Compound, Space group, Case, Theory, Remark, Result, experiment
RhF3, R-3c, -, rev-vdW-DF2, not checked against measurements, formation energy -1.60 eV/atom, "formation enthalpy -143.6 kcal/mol, or -1.557 eV/atom (298 K)"
"otherwise clean Si(001)-2×1, with its top two layers of Ge", -, "reaction H* + H* → H2(g) (recombinative desorption) at neighbouring atoms of two dimers in one row (Ge-H and Ge-H), A = 2.36 nm² per surface cell", rev-vdW-DF2//r2SCAN+rVV10, not checked against measurements; the reference surface relaxed to a lower form, reaction energy to the separated products 0.58 eV; pre-desorption reaction energy (to adsorbed products) 0.51 eV; desorption energy E_des (gaseous product) 0.07 eV, -
a-TiO2 (4.1 OH/nm²), -, "reaction MoCl5 → MoCl4* + Cl* (with one of the surface's O pulled off it and onto the Mo), A = 1.46 nm² per cell", r2SCAN+rVV10, this method missed its lab check on barriers; a higher saddle may lie on the way; includes a surface proton's move; one patch of a glass that a learned potential made; other bonds change too, reaction barrier from the adsorbed state 0.11 eV, -
CN/Mo5Si3(110) adlayer system with Si termination, -, in-plane cell area 1.01 nm², optB88-vdW//rev-vdW-DF2, not checked against measurements, "Ē_f per adsorbate (θ = 1.0 nm⁻², zero of energy: CH4(g), NH3(g), H2(g)) 1.79 eV; Ē_f per adsorbate (θ = 3.0 nm⁻², zero of energy: CH4(g), NH3(g), H2(g)) 1.88 eV; Ē_f per adsorbate (θ = 5.0 nm⁻², zero of energy: CH4(g), NH3(g), H2(g)) 2.21 eV; Ē_f per adsorbate (θ = 6.0 nm⁻², zero of energy: CH4(g), NH3(g), H2(g)) 2.32 eV; Ē_f per adsorbate (θ = 7.0 nm⁻², zero of energy: CH4(g), NH3(g), H2(g)) 2.41 eV", -
SiBr4 on the bare TiN(100) surface, -, "not dissociated, surface concentration 0.86E14 cm-2", r2SCAN+rVV10, "partly dissociated, with a bond stretched by over 18%; at best metastable, as a reacted form is lower in r2SCAN+rVV10", length of the shortest adsorbate-to-surface Br-Ti bond 2.60 angstrom; length of the shortest adsorbate-to-surface Si-N bond 1.88 angstrom; largest change in bromine-silicon bond length on adsorption 0.476 angstrom, -
isolated neutral Ge–In diatomic system, -, "collision: head-on, energy: CM frame, electronic state: lowest found", scalar-relativistic LDA, not checked against measurements, r_min(E = 1 eV) 1.887 angstrom; r_min(E = 3 eV) 1.785 angstrom; r_min(E = 10 eV) 1.597 angstrom; r_min(E = 30 eV) 1.372 angstrom; r_min(E = 100 eV) 1.113 angstrom; r_min(E = 300 eV) 0.886 angstrom, -
initially clean asymmetric-dimer Si(100)-p(2×2) with F added to a coverage of 8.5 × 10¹⁴ atoms/cm², -, "recoil ejection of SiF2 from the surface, recoil: 5.12 eV to whole SiF2, direction: outward normal, Si-Si bonds to surface: 2, depth of group's Si below highest atom: 1.49 Å, cell: 1.18 nm², temperature: 0 K, one trajectory", r2SCAN molecular dynamics, "may be off, as the trajectory didn't conserve energy well", SiF2 restoring force (t = 543.79 fs) -0.04 eV/Å, -
clean CoSi2(111) with the surface stacking sequence Si/Co/Si, -, "O atom (bonded to H and C) of intact adsorbed acetic acid, surface coverage 0.91 nm⁻²", r2SCAN+rVV10, "at best metastable, as a reacted form is lower", length of the O–H bond 1.03 angstrom; length of the O–C bond 1.28 angstrom; perpendicular height above the outermost heavy atom of the adsorbate-free substrate 2.6 angstrom, -
gaseous AlHMeCl, -, name: chlorohydrido(methyl)aluminium, B2GP-PLYP-D3(BJ)//ωB97X-D3(BJ), -, IP_vert 10.61 eV; ionization energy (adiabatic) 9.79 eV, -
an isolated pair of neutral Nb and I atoms, -, "lowest electronic state found, classical scattering by the repulsive part of the potential, by centre-of-mass energy", scalar-relativistic ωB97M-V, not checked against measurements, transport cross-section σtr at E = 100 eV 5.73 Å²; transport cross-section σtr at E = 300 eV 3.56 Å²; transport cross-section σtr at E = 1000 eV 1.92 Å²; transport cross-section σtr at E = 3000 eV 1.04 Å², -
"aluminum-doped Hf0.5Zr0.5O2 in the polar Pca2_1 phase, Al on 6.25% of cation sites with compensating V_O on 1.56% of O sites", -, "biaxially strained (-1%) (111) film, single Hf15Zr15Al2O63 SQS, coherent polarization reversal, O-crossing path through Pbcm (cation planes traversed)", PBEsol, the same calculation in r2SCAN+rVV10 missed its lab check; real films switch at far lower fields, "theoretical intrinsic coercivity from the steepest slope of the polarization-reversal path, forward 17.5 MV/cm; ideal coercive field from the steepest point of the switching energy profile, backward 15.1 MV/cm", -
organosilica glass (SiCOH) with Si:CH3 = 3:2 (model composition Si27C18O45H54), -, "one NO molecule, TS geometry at one supercell's bottleneck, centred 1.71 Å from the nearest atom of the empty host, with a closest O–H contact of 2.52 Å", r2SCAN+rVV10, "the glass is a bond-switching model; the search can miss sites where the gas takes an electron or reacts; what the saddle joins is unconfirmed; the top is approximate, as no saddle converged", net molecular charge (Bader) -0.01 e; ratio of the molecule's spin magnetic moment to its gas-phase value 0.97; guest molecule bond length 1.165 angstrom; largest single-atom displacement of the glass network 1.23 angstrom; strain energy E_strain of the host glass 0.20 eV, -
gaseous InMe3, -, name: trimethylindium (TMIn), ωB97M-V//ωB97X-D3(BJ), -, In 5p character of the added electron's orbital in the geometry-optimised anion 51 %; In 5s character of the added electron's orbital in the geometry-optimised anion 19 %; C 2p character of the added electron's orbital in the geometry-optimised anion 9 %; H 1s character of the added electron's orbital in the geometry-optimised anion 6 %; C 2s character of the added electron's orbital in the geometry-optimised anion 4 %; added-electron orbital character not attributable to occupied free-atom shells (geometry-optimized anion) 11 %, -
CoSi, P2_13, -, r2SCAN + defect scattering theory, "not checked against measurements; only the initial slope, as a whole at.% may add far less; the functionals differ widely; may not be converged with the cell's size", "off-stoichiometry residual resistivity coefficient per at.% Co excess, for Co atoms occupying Si sites at low defect concentration 665 micro-ohm cm", -
gas-phase dissociative electron attachment e⁻ + InMe2(NMe3) → InMe2⁻ + NMe3, -, -, B2GP-PLYP-D3(BJ)//ωB97X-D3(BJ), not checked against measurements, minimum energy thermochemically required for the reaction at 0 K -0.52 eV, -
the aqueous equilibrium [WO2Cl(OH)2(H2O)]⁻ + Cl⁻ + H⁺ ⇌ [WO2Cl2(OH)(H2O)]⁻ + H2O, -, -, DLPNO-CCSD(T)/CBS//B3LYP-D4 plus ωB97M-V/SMD solvation with no outer waters and a literature proton hydration energy, "not checked against measurements, and ωB97M-V/SMD's mean absolute error on binding constants is 8.1 log units", base-10 logarithm of the equilibrium constant at 25 °C 7.3, -
cubic Y2O3, -, "interstitial H atom complexed with N at the O position (H_i–N_O), most stable geometry for each charge state", HSE06, not checked against measurements, "P_min (q = 0), lowest principal value of the elastic dipole tensor Pij (P > 0 for expansion) 0.6 eV; P2 (q = 0), elastic dipole tensor eigenvalue with P1 ≤ P2 ≤ P3 (positive for expansion) 3.1 eV; largest eigenvalue of the defect force-dipole tensor at charge 0 (positive when the defect expands the lattice) 6.4 eV", -
pristine W(110), -, "reaction Hf(NMe2)4 → C8H23HfN4* + H* (by C-H scission; Hf(NMe2)4 = tetrakis(dimethylamido)hafnium) at a full inhibitor layer of p-toluidine (bound by toluidine → C7H8N* + ½ H2; 2.0 per nm²), less one molecule per cell,, supercell area 1.48 nm², p_gas = 10 Pa", transition-state theory on r2SCAN+rVV10, not checked against measurements; with estimated vibrations, "Arrhenius activation energy of the reaction from the adsorbed state at 250 °C 0.36 eV; log10 A (s⁻¹), reaction from the adsorbed state, 250 °C 13.1; log10(k/s⁻¹) from the adsorbed state at 250 °C 9.7; log10(k_rev/s⁻¹) at 250 °C -1.3; log10 of the reaction probability at 250 °C -2.1", -
an antiparallel bilayer of SnS2 with its upper layer shifted 1/6 of the cell's long diagonal from AbC CbA stacking, -, "at +4% biaxial strain, sites lettered from the bottom, anions in capitals, AbC AcB is at 1/3", r2SCAN+rVV10, not checked against measurements, relative energy ΔE (reference: AbC AcB stacking) 60.91 meV per unit cell; interlayer spacing d (between the facing atomic planes) 3.483 angstrom; electrostatic potential difference (vacuum above minus vacuum below) 1.3 mV, -
quartz (SiO2), P3_221, "N at the O position complexed with Ge at the Si position (N_O–Ge_Si), charge +1, spin 1, about C1 symmetry, nucleus: O with 1 Si at 1.63 Å and 1 Ge at 1.70 Å, 2.89 Å from the atom with the most spin", HSE06, -, principal component of A(¹⁷O) with the smallest absolute value 1.92 MHz; ¹⁷O principal hyperfine coupling constant (middle by magnitude) 2.59 MHz; ¹⁷O principal hyperfine coupling constant (largest in magnitude) -3.62 MHz; core-polarization contribution to the ¹⁷O isotropic hyperfine coupling constant 1.62 MHz, -
clean (0001) face of Al2O3 in the alpha phase, -, "Cl atom (bonded to Al of the surface) of reacted SiMeCl3 (split into CH3Cl2Si (on Al and O) and Cl (on Al)), surface coverage 0.73 nm⁻²", r2SCAN+rVV10, other products may be lower, Cl–Al bond length to the surface 2.14 angstrom; perpendicular height above the outermost heavy atom of the adsorbate-free substrate 2.6 angstrom, -
"(11-20)-cut slab of B4 (wurtzite, P63mc) ZnO with 10 cationic layers and vacuum on both sides", -, after adsorption of 1 HCl per 29 Å² on each of the two surfaces, r2SCAN+rVV10, not checked against measurements; sensitive to the arrangement of H, absolute electrostatic potential energy difference between the vacuum regions on either side of the slab 0.00 eV; IP − IP_bare (each from the bulk valence band edge and averaged over both faces) 0.91 eV, -
aluminum-doped P6₃mc ZnO with 1.39% substitution on the zinc sublattice (5.9×10²⁰ dopant atoms/cm³), -, "periodically repeated neutral dopants, lattice constants fixed at the undoped r2SCAN values, no SOC", TASK on r2SCAN geometries, the same calculation in HSE06 missed its lab check, rigid-band blue shift of the absorption edge of the undoped host at the same electron density 0.882 eV; rigid-band conductivity effective mass of the pure host at the same free-electron density 0.398 m₀; unscreened plasma energy of the undoped host in the rigid-band approximation at the same electron concentration 1.43 eV, -
gaseous PF2Cl, -, name: chlorodifluorophosphine, CCSD(T)//ωB97X-D3(BJ), not checked against measurements, ionization energy (adiabatic) 10.65 eV; EA_adiab 0.55 eV; vertical detachment energy (VDE) of the anion 3.39 eV, -